Within DFT (r2SCAN), KNa2PO4 (I-42m) (remark: doubtful) is found to have an orientationally averaged effective hole mass (harmonic average) of 4.426 m_0.
Within DFT (r2SCAN), KNa2SbO4 (I-42m) (remark: doubtful) is found to have an orientationally averaged effective hole mass (harmonic average) of 4.454 m_0.
Within LAK, ordered CdS0.6Te0.4 (I-4m2) is found to have an orientationally averaged effective hole mass (harmonic average) of 0.347 m_0.
Sr3SeTe2 (P-3m1) was studied in TASK, where its orientationally averaged effective hole mass (harmonic average) equals 0.505 m_0.
Within SCAN+rVV10, ScY2LuO6 (P3m1) is found to have an orientationally averaged effective hole mass (harmonic average) of 0.978 m_0.
Within DFT (PBEsol), Zn5CdTe6 (R3m) is found to have an orientationally averaged effective hole mass (harmonic average) of 0.258 m_0, a Hill shear modulus of 21.61 GPa, a VRH Young's modulus of 56.39 GPa, a c11 of 78.57 GPa and a c12 of 35.31 GPa.
Within DFT (r2SCAN), Ga2BeSiN4 (I-42m) is found to have an orientationally averaged effective hole mass (harmonic average) of 0.560 m_0.
Within PBEsol+U, YInOSe2 (P4/nmm) (remark: doubtful) is found to have an orientationally averaged effective hole mass (harmonic average) of 0.441 m_0.
Within DFT (r2SCAN), Bi2Ca2Ba (P-3m1) is found to have an orientationally averaged effective hole mass (harmonic average) of 0.416 m_0, a Hill shear modulus of 17.20 GPa, a VRH Young's modulus of 43.07 GPa, a c11 of 51.91 GPa, a c12 of 22.20 GPa and a c13 of 18.87 GPa.
InScTe3 (P21/m) was studied in DFT (r2SCAN), where its orientationally averaged effective hole mass (harmonic average) equals 0.356 m_0.
Within DFT-LDA, ordered In0.5Ga0.5S (Cm) is found to have an orientationally averaged effective hole mass (harmonic average) of 0.338 m_0.
Within DFT (PBEsol), TlRb2Gd3S6 (C2/m) is found to have an orientationally averaged effective hole mass (harmonic average) of 1.487 m_0, a Hill shear modulus of 27.52 GPa, a VRH Young's modulus of 68.87 GPa, a highest Gamma-point phonon wavenumber of the calculated cell of 260.8 cm-1, a largest local magnetic moment (spin contribution) of 6.924 μ_B and an enthalpy of mixing ΔH_mix from the R-3m end members GdTlS2 and GdRbS2 of -2.971 meV per atom.
ordered K0.5Na0.5CaIBr2 (Amm2) was studied in r²SCAN+D4 (remark: doubtful), where its orientationally averaged effective hole mass (harmonic average) equals 1.141 m_0.
Within rSCAN, HfAg2Cs2Se4 (C222) is found to have an orientationally averaged effective hole mass (harmonic average) of 0.815 m_0.
Within vdW-DF3-opt2, MgAg2SnS4 (I-4) is found to have an orientationally averaged effective hole mass (harmonic average) of 0.370 m_0.
Within DFT (r2SCAN), CaBaOTe (P63mc) is found to have an orientationally averaged effective hole mass (harmonic average) of 0.940 m_0.
ordered Rb0.5Cs0.25K0.25AgSe (C2/m) was studied in DFT (r2SCAN), where its orientationally averaged effective hole mass (harmonic average) equals 0.178 m_0.
BiAlBa2O6 (Fm-3m) was studied in hybrid DFT (HSE06) (remark: doubtful), where its orientationally averaged effective hole mass (harmonic average) equals 0.962 m_0.
Within TASK, GaVO4 (gallium orthovanadate) (P2/c) (remark: doubtful) is found to have an orientationally averaged effective hole mass (harmonic average) of 1.191 m_0.
Within DFT (PBEsol), Li5AlO4 (P2/m) (remark: doubtful) is found to have an orientationally averaged effective hole mass (harmonic average) of 1.880 m_0.
Within mTASK, CsBrCl2 (cesium bromodichloride) (P63/mmc) (remark: doubtful) is found to have an orientationally averaged effective hole mass (harmonic average) of 2.717 m_0.
Within DFT (r2SCAN), GaAl2As3 (C222) is found to have an orientationally averaged effective hole mass (harmonic average) of 0.221 m_0, a Hill shear modulus of 45.66 GPa, a VRH Young's modulus of 113.9 GPa, a Poisson's ratio νH in the Hill approximation of 0.247 and a Vickers hardness predicted by an empirical model of 6.895 GPa.
Within DFT (PBEsol), Cs2PuBrCl5 (Cm) (remark: doubtful) is found to have an orientationally averaged effective hole mass (harmonic average) of 5.227 m_0.
Within HSE06+D3(BJ), ordered Hf0.75Ti0.25NBr (Pm) is found to have an orientationally averaged effective hole mass (harmonic average) of 0.831 m_0, a Hill shear modulus of 29.96 GPa, a VRH Young's modulus of 78.05 GPa, a highest Gamma-point phonon wavenumber of the calculated cell of 744.8 cm-1, an enthalpy of mixing ΔH_mix from the R-3m end members TiNBr and HfNBr of 15.61 meV per atom and a Poisson's ratio νH in the Hill approximation of 0.303.
Within r²SCAN+rVV10, ordered MoS0.25Se1.25Te0.5 (Pm) is found to have an orientationally averaged effective hole mass (harmonic average) of 1.205 m_0.
Ag2LiSbS4 (I-4) was studied in mBJ, where its orientationally averaged effective hole mass (harmonic average) equals 1.516 m_0.
ordered BeCdS0.5Te1.5 (Pmm2) was studied in AM05, where its orientationally averaged effective hole mass (harmonic average) equals 0.270 m_0.
Within DFT (PBEsol), CdCu2SiSe2Te2 (C2) is found to have an orientationally averaged effective hole mass (harmonic average) of 0.131 m_0, a Hill shear modulus of 24.14 GPa, a VRH Young's modulus of 64.13 GPa, a Poisson's ratio νH in the Hill approximation of 0.329 and a vL (polycrystal) of 4.046 km s⁻¹.
Within DFT (r2SCAN), SnGeSi2O8 (Cmmm) is found to have an orientationally averaged effective hole mass (harmonic average) of 1.349 m_0, a Hill shear modulus of 159.3 GPa, a VRH Young's modulus of 399.4 GPa, a Poisson's ratio νH in the Hill approximation of 0.253 and a vL (polycrystal) of 9.245 km s⁻¹.
Within HLE17, PdSrF6 (Fm-3m) (remark: doubtful) is found to have an orientationally averaged effective hole mass (harmonic average) of 7.264 m_0.
Within DFT (PBEsol), ordered Na0.25Li1.75O (Imm2) is found to have an orientationally averaged effective hole mass (harmonic average) of 1.678 m_0 and a highest Gamma-point phonon wavenumber of the calculated cell of 664.3 cm-1.
ordered Cs0.5Rb0.5NaS (P4mm) was studied in r²SCAN+D3(BJ), where its orientationally averaged effective hole mass (harmonic average) equals 1.351 m_0.